## Sb impurity in Cu at 392 °C and −1.5 GPa
VASP (PBE) results
remark: positive pressure is hydrostatic tension
barrier height of the exchange jump: 0.447 eV
relaxation volume per solute atom: 12.3 Å^3
attempt frequency: 3.14 THz
base-10 logarithm of the solute diffusivity D in cm²/s: -13.26